1. Cu$_{4}$Ge (P4/nbm, No. 125): SCAN near-Fermi-level density of states (DOS, window half-width ≈ 0.4 eV) 0.255 states/eV per atom